Crystal, Space group, Case, Functional, Remark, Result
TaB, Cmcm, +1.5% uniaxial strain along [001], HSE06 hybrid DFT, -, "density of states within about 0.2 eV of the Fermi level 0.186 states/eV per atom; mean Fermi velocity 7.292 10⁵ m/s; energy relative to the unstrained cell 3.838 meV/atom; uniaxial stress, positive in tension 7.390 GPa"
orthorhombic Sc2Pd2LiAu intermetallic, Amm2, -, WC, -, density of states within about 0.2 eV of the Fermi level 0.656 states/eV per atom
tetragonal scandium zirconium zinc nitride Sc2ZrZnN, P4/mmm, -, DFT (PBEsol), -, density of states within about 0.2 eV of the Fermi level 0.399 states/eV per atom; shear modulus (Hill average) 94.14 GPa; Young's modulus (Hill average) 226.8 GPa; elastic constant C11 256.9 GPa; elastic constant C12 55.58 GPa; elastic constant C13 54.97 GPa
La3AlO, Pm-3m, +3.38% shear strain between [110] and [001], PBEsol+D3(BJ), -, density of states within about 0.2 eV of the Fermi level 0.567 states/eV per atom; energy relative to the unstrained cell 3.312 meV/atom; shear stress 1.276 GPa
monoclinic TiCr5 intermetallic, C2/m, -, HSE06 hybrid DFT, -, density of states within about 0.2 eV of the Fermi level 0.449 states/eV per atom
BaCu2Bi2, P4/nmm, -, DFT (PBEsol), doubtful, density of states within about 0.2 eV of the Fermi level 0.367 states/eV per atom
tetragonal CaCo2SiGa, I4mm, lattice fixed to that of CaCo2SiSb, r2SCAN meta-GGA, -, density of states within about 0.2 eV of the Fermi level 0.537 states/eV per atom
Ir3In, Pm-3m, on the lattice of Pt3In, DFT (PBEsol), -, density of states within about 0.2 eV of the Fermi level 1.095 states/eV per atom
orthorhombic WNb2CN2, Amm2, -, LAK, -, density of states within about 0.2 eV of the Fermi level 0.076 states/eV per atom
Fe2Co3Ge, P-3m1, -2% uniaxial strain along [0001], PBEsol+SOC, -, "density of states within about 0.2 eV of the Fermi level 0.875 states/eV per atom; largest spin moment on one atom 2.782 μB; largest orbital moment on one atom, in size 0.064 μB"
hexagonal lanthanum copper antimonide LaCuSb, P-6m2, -, LDA (VWN), -, density of states within about 0.2 eV of the Fermi level 0.851 states/eV per atom; mean Fermi velocity 2.895 10⁵ m/s
trigonal HfMoS3Te, P3m1, -, rVV10, -, density of states within about 0.2 eV of the Fermi level 0.650 states/eV per atom; shear modulus (Hill average) 12.73 GPa; Young's modulus (Hill average) 34.71 GPa; elastic constant C11 86.22 GPa; elastic constant C12 60.99 GPa; elastic constant C13 15.00 GPa